[CHGNet 0.3.0+D3(BJ) (machine-learned potential)] Sc2AlN3 (P-3m1), -0.8% uniaxial strain along [0001]: E(ε) − E(0) = 0.574 meV/atom, uniaxial tensile stress (negative in compression) = -2.302 GPa
[DFT-LDA] TiNbS₃Te (P3m1) (remark: doubtful: it includes the strain energy of another functional's geometry): ΔEf = -1.12 eV per atom
[GGA-PBE] FeCo₂Ni (C2/m): total magnetic moment per atom = 1.65 μ_B/atom
[GGA-PBEsol] MoNbTi₂O₈ (C2/m), -2% biaxial strain parallel to (010): distance from O to its farthest first-shell neighbor = 2.031 Å, ε⊥ (normal to the (010) plane) = 2.229 %
[DFT-LDA] SnSiO4 (Cmmm): calculated energy gap = 2.06 eV
[GGA-PBEsol] CsCNS (Pnma), +1% biaxial strain parallel to (001): distance from Cs to its farthest first-shell neighbor = 3.378 Å, ε⊥ (normal to the (001) plane) = -0.633 %
[r2SCAN+rVV10] Pb₂SnTiS₆ (Pmm2): D(E) averaged from about 0.2 eV below to about 0.2 eV above EF = 0.068 states/eV per atom
[PET-OMat-S (machine-learned potential)] BaSnN2C2S2Cl2 (Pm), -0.8% biaxial strain in the (001) plane: average volume per atom = 23.6 Å³/atom
[GGA-PBE] ZrSi₄GeN₈ (I4̄): calculated minimum direct band gap = 2.321 eV
[HSE06 hybrid DFT] Ge₂N₂O (Imm2): calculated minimum direct band gap = 4.299 eV
[GGA-PBEsol] CaCu5-type LaCu5 (P6/mmm): average volume per atom = 15.2 Å³/atom
[MACE-MPA-0 (machine-learned potential)] TaNbCo₃Cu₃ (P6̄m2), +2.4% (112̄0) biaxial strain, out-of-plane dimension fixed: E(ε) − E(0) = 19.27 meV/atom, mean in-plane normal stress in the tension-positive convention = 9.516 GPa
[PET-OMat-S (machine-learned potential)] SrCaTiSnO₆ (I4̄), -0.5% biaxial strain parallel to (100): average volume per atom = 12.5 Å³/atom
[GGA-PBEsol] Mg₄Hg₂SeSTe₄ (C2): ΔEf = -0.66 eV per atom
[DFT-LDA] NaBaZrNbO6 (F-43m): ΔEf = -3.27 eV per atom
[GGA-PBEsol] LiAgB₂C₂ (P3̄m1): average volume per atom = 8.7 Å³/atom